Computed values

Q: What does MACE-MPA-0 (machine-learned potential) give for trigonal AgAuIn₂Ni [P3m1, no. 156]?
A: The c44 is 24.10 GPa, the VRH Poisson's ratio is 0.377, the isotropic aggregate V_P is 3.219 km/s, the shear sound speed (polycrystalline) is 1.430 km/s and the Debye characteristic temperature from elastic data is 177.6 K.

Task: estimate the PET-OMat-S (machine-learned potential) result for hexagonal FeHf₃Sn₂Zr₃ [P6̄2m, no. 189].
Answer: c44 73.17 GPa, ω_max(Γ) of the simulation cell 210.7 cm^-1, ΔH_mix relative to Zr₆FeSn₂ (P6̄2m) and Hf₆FeSn₂ (P6̄2m) 24.65 meV atom⁻¹, VRH Poisson's ratio 0.278, isotropic aggregate V_P 4.369 km/s and shear sound speed (polycrystalline) 2.421 km/s

Task: estimate the PET-OMat-S (machine-learned potential) result for tetragonal FeNi₃Pt₄ [I4/mmm, no. 139].
Answer: c44 113.0 GPa, VRH Poisson's ratio 0.201, isotropic aggregate V_P 3.924 km/s, shear sound speed (polycrystalline) 2.400 km/s and Debye characteristic temperature from elastic data 332.1 K

Q: What does MACE-MPA-0 (machine-learned potential) give for tetragonal BaCo₂Si₂ [I4/mmm, no. 139]?
A: The c44 is 49.66 GPa, the VRH Poisson's ratio is 0.282, the isotropic aggregate V_P is 4.995 km/s, the shear sound speed (polycrystalline) is 2.754 km/s and the Debye characteristic temperature from elastic data is 340.9 K.

Task: estimate the SevenNet-l3i5 (machine-learned potential) result for MgCo4Sn6 [I-42m].
Answer: c44 34.00 GPa, VRH Poisson's ratio 0.347, isotropic aggregate V_P 4.036 km/s, shear sound speed (polycrystalline) 1.952 km/s and Debye characteristic temperature from elastic data 245.5 K

Task: estimate the PET-OMat-S (machine-learned potential) result for hexagonal C₂Hf₄InSb [P6̄m2, no. 187].
Answer: c44 77.85 GPa, VRH Poisson's ratio 0.263, isotropic aggregate V_P 4.488 km/s, shear sound speed (polycrystalline) 2.545 km/s and Debye characteristic temperature from elastic data 323.6 K

Task: estimate the SevenNet-l3i5 (machine-learned potential) result for tetragonal MoTa₂ [P4/nmm, no. 129].
Answer: c44 24.33 GPa, VRH Poisson's ratio 0.434, isotropic aggregate V_P 4.073 km/s, shear sound speed (polycrystalline) 1.391 km/s and Debye characteristic temperature from elastic data 181.7 K

Q: What does MEAM (force field) give for tetragonal CoFe₈ [I4/mmm, no. 139]?
A: The c44 is 129.4 GPa, the VRH Poisson's ratio is 0.303, the isotropic aggregate V_P is 6.080 km/s, the shear sound speed (polycrystalline) is 3.234 km/s and the Debye characteristic temperature from elastic data is 474.0 K.

Task: estimate the PET-OMat-S (machine-learned potential) result for tetragonal AuCu₄ [I4/m, no. 87].
Answer: c44 57.47 GPa, VRH Poisson's ratio 0.387, isotropic aggregate V_P 4.025 km/s, shear sound speed (polycrystalline) 1.728 km/s and Debye characteristic temperature from elastic data 246.7 K

Q: What does DFT-HSE06 give for tetragonal KScTe₄ [P4/nbm, no. 125]?
A: The c44 is 10.71 GPa, the VRH Poisson's ratio is 0.254, the isotropic aggregate V_P is 3.307 km/s, the shear sound speed (polycrystalline) is 1.900 km/s and the Debye characteristic temperature from elastic data is 197.3 K.

Q: What does PET-OMat-S (machine-learned potential) give for tetragonal Hf₅InRu₄ [P4/mmm, no. 123]?
A: The c44 is 57.60 GPa, the VRH Poisson's ratio is 0.302, the isotropic aggregate V_P is 4.218 km/s, the shear sound speed (polycrystalline) is 2.247 km/s and the Debye characteristic temperature from elastic data is 284.2 K.

Task: estimate the rVV10 result for trigonal BrSbTe [P3m1, no. 156].
Answer: c44 14.35 GPa and VRH Poisson's ratio 0.275

Task: estimate the DFT-HSE06 result for tetragonal Al₂As₄MgSn [I4̄2m, no. 121].
Answer: c44 43.86 GPa, VRH Poisson's ratio 0.279, isotropic aggregate V_P 5.159 km/s, shear sound speed (polycrystalline) 2.855 km/s and Debye characteristic temperature from elastic data 323.8 K

Task: estimate the PET-OMat-S (machine-learned potential) result for tetragonal Cr₂Mn₃V [P4/mmm, no. 123].
Answer: c44 95.18 GPa, VRH Poisson's ratio 0.279, isotropic aggregate V_P 6.551 km/s, shear sound speed (polycrystalline) 3.628 km/s and Debye characteristic temperature from elastic data 534.9 K

Q: What does PET-OMat-S (machine-learned potential) give for tetragonal Ba₂CrFO₃ [P4/nmm, no. 129]?
A: The c44 is 22.35 GPa, the VRH Poisson's ratio is 0.305, the isotropic aggregate V_P is 4.862 km/s, the shear sound speed (polycrystalline) is 2.575 km/s and the Debye characteristic temperature from elastic data is 337.6 K.

Task: estimate the PET-OMAD-S (machine-learned potential) result for tetragonal AuBr₄Rb₂ [P4/mmm, no. 123].
Answer: c44 6.74 GPa, ω_max(Γ) of the simulation cell 187.6 cm^-1, VRH Poisson's ratio 0.244, isotropic aggregate V_P 2.133 km/s, shear sound speed (polycrystalline) 1.242 km/s and Debye characteristic temperature from elastic data 124.0 K